First-principles data

r2SCAN+U run on TiMnTeO6 [P-31c] finished: lattice vibrational free energy at 50 K = 72 meV/atom, lattice vibrational free energy at 100 K = 71 meV/atom, lattice vibrational free energy at 200 K = 63 meV/atom, lattice vibrational free energy at 298 K = 48 meV/atom, lattice vibrational free energy at 600 K = -32 meV/atom, lattice vibrational free energy at 1000 K = -192 meV/atom
HSE06 + SOC run on SrAl2S4 [Cccm], electrons finished: thermopower at 900 K for a doping level of 1e+18 cm⁻³ = -674 uV/K, thermopower at 900 K for a doping level of 1e+19 cm⁻³ = -476 uV/K, thermopower at 900 K for a doping level of 1e+20 cm⁻³ = -281 uV/K, thermopower at 900 K for a doping level of 1e+21 cm⁻³ = -108 uV/K
HSE06 + SOC run on Mg3CaCs4F12 [R-3m], conduction electrons finished: max. power factor/τ (T = 300 K) = 2.8 ×10¹⁰ W/(m K² s), max. power factor/τ (T = 600 K) = 7.7 ×10¹⁰ W/(m K² s), max. power factor/τ (T = 900 K) = 14 ×10¹⁰ W/(m K² s)
r2SCAN+rVV10 run on Au2SrSe2 [I4_1/amd] finished: shortest Au–Se distance = 2.43 Å, shortest Sr–Se distance = 3.12 Å